| Crystal | Space group | Functional | Pd 4d orbital occupancy per atom | Occupied Pd 4d band centre relative to EF [eV] | Ag 4d orbital occupancy per atom | Occupied Ag 4d band centre relative to EF [eV] | Bi 6s orbital occupancy per atom | Occupied Bi 6s band centre relative to EF [eV] |
|---|---|---|---|---|---|---|---|---|
| monoclinic Pd2Ag2Bi | C2/m | r2SCAN | 9.5 | -2.58 | 9.8 | -4.81 | 1.8 | -11.29 |